Compound & Space group & Method & Remark & Conduction-band effective mass [m_e] \\
\hline
cubic Cr$_{4}$GeS$_{8}$ & No. 216 & r²SCAN & doubtful: the run may have ended in a false, metastable or unconverged electronic or spin state & 0.38 \\
monoclinic Mo$_{4}$SSe$_{7}$ & No. 8 & GFN1-xTB (tight binding) & doubtful: it relaxed to a cell whose proportions differ from the given one's by over 8% & 1.03 \\